tantalum(III) nitride [P6̄2m, no. 189], diffusion of interstitial cobalt
functional: HSE06 on r2SCAN geometries
remark: not checked against measurements; a hybrid on so coarse a k-mesh is unreliable in a metal
activation energy for migration in the [001] direction: 1.79 eV

Ti2CN [I41/amd], Hf migration by the vacancy mechanism, an ordered alloy, on Ti's site, paired with a vacancy of Ti
functional: optB86b-vdW on r2SCAN geometries
remark: not checked against measurements; activation energies built on it missed their lab check
activation energy for migration in the [100] direction: 4.67 eV
upper bound on the 3D migration barrier: 5.22 eV
E_saddle,max (solute hops) − E_min (solute–vacancy pair): 4.40 eV

migration of the complex of substitutional Ru and a vacancy on Al sites along the Σ3 (112) symmetric tilt grain boundary about [11̄0] in CsCl-structured RhAl
functional: RPBE
remark: not checked against measurements; the defect's lowest form includes an antisite, and might come apart; a path might leave an antisite behind
migration barrier Em, [11̄0] direction: 2.41 eV

titanium disilicide [Cmcm, no. 63], vacancy-mediated cobalt diffusion, on the Si site, paired with a V_Si, axes a < c < b
functional: PBEsol on r2SCAN geometries
remark: not checked against measurements; activation energies built on it missed their lab check
migration barrier within the (010) plane: 1.26 eV
upper bound on the 3D migration barrier: 2.53 eV
E_saddle,max (solute hops) − E_min (solute–vacancy pair): 1.26 eV